Computed values

When the reaction Al(C2H5)3Cl* → Al(C2H5)2Cl* + C2H5* on Al/Cu-terminated η2-CuAl(001) (axes b < c < a) is calculated with rev-vdW-DF2, the Al-C separation at the saddle point for the dissociating bond is 2.44 angstrom, the TS imaginary mode frequency with a frozen slab (absolute value) is 83 cm^-1, the net QTAIM charge on the adsorbate in the transition state is -1.01 e and the ZPE correction to Ea,fwd is -0.02 eV.
When the reaction Ni(tmeda)Cl* + Al(CH3)2Cl2* → Ni(tmeda)(CH3)Cl* + Al(CH3)Cl2* on Al-terminated NiAl(100) (tmeda: tetramethylethylenediamine) is calculated with rev-vdW-DF2, the Al-C separation at the saddle point for the dissociating bond is 2.53 angstrom, the Ni–C distance in the transition state, forming bond is 2.54 angstrom, the TS imaginary mode frequency with a frozen slab (absolute value) is 129 cm^-1, the net QTAIM charge on the adsorbate in the transition state is -2.80 e and the ZPE correction to Ea,fwd is -0.03 eV.
We ran rev-vdW-DF2 on the elementary step Al(C2H5)2F* → Al(C2H5)F* + C2H5* on RuAl(110) with mixed Al/Ru termination and found that its Al-C separation at the saddle point for the dissociating bond is 2.44 angstrom, its TS imaginary mode frequency with a frozen slab (absolute value) is 107 cm^-1, its net QTAIM charge on the adsorbate in the transition state is 0.04 e and its ZPE correction to Ea,fwd is -0.01 eV.